With r2SCAN, we obtain for UCoAs2 (No. 129) an electronic DOS in a window of about ±0.2 eV centered on the Fermi energy of 0.863 states/eV per atom, a spin polarization near the Fermi level of 62.67 % and a maximum atom-resolved spin moment of 1.642 Bohr magnetons. With r²SCAN+D3(BJ), we obtain for InGaSe2Te (No. 8) an electronic DOS in a window of about ±0.2 eV centered on the Fermi energy of 0.099 states/eV per atom. With MGGAC, we obtain for Co2NiPd3 (No. 156) an electronic DOS in a window of about ±0.2 eV centered on the Fermi energy of 0.950 states/eV per atom, a spin polarization near the Fermi level of -68.92 % and a maximum atom-resolved spin moment of 2.177 Bohr magnetons. With PBEsol, we obtain for Sn3ZrO (No. 221) an electronic DOS in a window of about ±0.2 eV centered on the Fermi energy of 0.479 states/eV per atom, a G_H of 30.44 GPa, an E_Hill of 82.51 GPa, an elastic tensor component C11 of 136.1 GPa, an elastic tensor component C12 of 74.49 GPa and an elastic tensor component C44 of 30.20 GPa. With AM05, we obtain for Ag2Cu3 (No. 166) an electronic DOS in a window of about ±0.2 eV centered on the Fermi energy of 0.290 states/eV per atom. Calculations on WCo4Rh4 (Cm) with HSE12 yield an electronic DOS in a window of about ±0.2 eV centered on the Fermi energy of 0.365 states/eV per atom, a spin polarization near the Fermi level of -34.65 % and a maximum atom-resolved spin moment of 2.322 Bohr magnetons. Calculations on LaIrAl (No. 189) with HSE06 yield an electronic DOS in a window of about ±0.2 eV centered on the Fermi energy of 0.531 states/eV per atom. Calculations on PdNiInSn (No. 99) with PBEsol yield an electronic DOS in a window of about ±0.2 eV centered on the Fermi energy of 0.373 states/eV per atom and a Fermi velocity averaged over the Fermi surface of 6.676 10⁵ m/s.